DFT results

Y₃Zn₂In₉ (Immm) by DFT-r2SCAN => NN In–In separation 2.87 angstrom, minimum Zn–In interatomic distance 2.92 angstrom, minimum Y–Zn interatomic distance 3.17 angstrom, minimum Y–In interatomic distance 3.27 angstrom
Cs2CrRhS4 (C2/c) by r²SCAN+rVV10 => minimum Cr–S interatomic distance 2.13 angstrom, minimum Rh–S interatomic distance 2.30 angstrom, minimum Cs–S interatomic distance 3.42 angstrom